Simulation summary

compound, system, functional, remark, "Em of the Ti–vacancy complex on Ru sites, ∥ [2-1-10] [eV]", "Em of the Ti–vacancy complex on Ru sites, ∥ [01-10] [eV]", "Ti interstitial/interstitialcy migration energy, [2-1-10] direction [eV]", "Ti interstitial/interstitialcy migration energy, [01-10] direction [eV]"
Ti diffusion along the coincidence interface of Ru(0001) with Al-terminated α-Al2O3(0001), "commensurate 3:1 interface supercell, rotated 30°, Al2O3 strained -1.6%/-1.6%", DFT (PBEsol), the same calculation in r2SCAN missed its lab check; an idealized interface; the cell's two interfaces act on each other across the thin layer, 2.15, 2.15, 1.35, 1.35